LaMnSi2 (space group Cmcm, no. 63), neutral silicon vacancy defect (3-fold site), 32 atoms per supercell, pure elements as reference / LAK (remark: doubtful: it includes the strain energy of another functional's geometry) / formation energy 0.26 eV
Sc3AlO6 (space group R3, no. 146), neutral oxygen vacancy defect (site 2 of 2), 40 atoms per supercell, pure elements as reference / SevenNet-0 (machine-learned potential) / formation energy 6.93 eV
ordered Ta0.75Nb0.25S2 (space group Pmm2, no. 25), neutral tantalum vacancy defect (site 3 of 3), 24 atoms per supercell, pure elements as reference / optB88-vdW (remark: doubtful: it includes the strain energy of another functional's geometry) / formation energy 5.09 eV
VTaC2 (space group R-3m, no. 166), neutral tantalum vacancy defect, 28 atoms per supercell, pure elements as reference / rVV10 (remark: doubtful: it includes the strain energy of another functional's geometry) / formation energy 3.38 eV